Q: What does r2SCAN+D3(BJ) give for C10H22 (decane) (P-1, triclinic)?
A: The formation energy per atom is -0.22 eV atom⁻¹.

Q: What does DFT-r2SCAN give for ordered Zr2.5Ti1.5CoAg3 (I4mm, tetragonal) (at 2.5 GPa)?
A: The DOS within ~0.4 eV of E_F is 0.889 states/eV per atom, the spin polarization near the Fermi level is 18.86 % and the maximum site-projected spin moment is 1.387 Bohr magnetons.

Q: What does rev-vdW-DF2 give for Cu2Se3 (Cmcm, orthorhombic)?
A: The formation energy per atom is 0.01 eV atom⁻¹.

Task: estimate the r2SCAN+D3(BJ) result for WSBr4 (tungsten sulfide tetrabromide) (P-1, triclinic) (at 2 GPa).
Answer: CBM effective mass 2.35 m_e

Task: estimate the MACE-MPA-0 (machine-learned potential) result for In5AlP3Sb3 (P3m1, trigonal) (remark: without LO-TO splitting).
Answer: highest Γ-point phonon frequency 392 1/cm

Q: What does MS-B86bl give for CsCl-type barium monoselenide?
A: The calculated lowest direct band-gap energy E_dir is 1.861 eV.
As measured, BaSe (phase not stated) has a smallest direct gap of 3.66 eV (2 K, at X).

Task: estimate the MS-PBEl result for Y2Ni2Ga3 (C2/m, monoclinic).
Answer: DOS within ~0.2 eV of E_F 0.701 states/eV per atom

Q: What does r2SCAN+rVV10 give for ordered GeSe0.5Te0.5 (Pmn21, orthorhombic) (+2.4% biaxial strain in the (010) plane, other dimensions held)?
A: The calculated E_g is 0.86 eV.